Computed values

1. C7H8N2S (No. 14): r2SCAN + spin-orbit coupling r2SCAN+SOC band gap 2.87 eV
2. CoPS (Pca21): r2SCAN + spin-orbit coupling r2SCAN+SOC band gap 1.40 eV; vs measured: CoPS (pyrite-type derivative, tetragonal): band gap = 0.4 eV (298 K)
3. Fr2KScI6 (No. 225): r2SCAN + spin-orbit coupling r2SCAN+SOC band gap 2.54 eV
4. CdZn4Te4Se (No. 44): r2SCAN + spin-orbit coupling r2SCAN+SOC band gap 1.37 eV
5. Rb2MgGeBr6 (No. 225): r2SCAN + spin-orbit coupling r2SCAN+SOC band gap 2.70 eV
6. PbTaNbO6 (P-31c): r2SCAN + spin-orbit coupling r2SCAN+SOC band gap 2.56 eV
7. Hf3Ni4Sb4 (No. 121): r2SCAN + spin-orbit coupling r2SCAN+SOC band gap 0.77 eV
8. Cs4Hg2PbSn (No. 38): r2SCAN + spin-orbit coupling r2SCAN+SOC band gap 0.55 eV